DFT results

With GLLB-SC, we obtain for Zn2AsBr (P2) a directionally averaged hole effective mass (harmonic mean) of 0.304 m₀.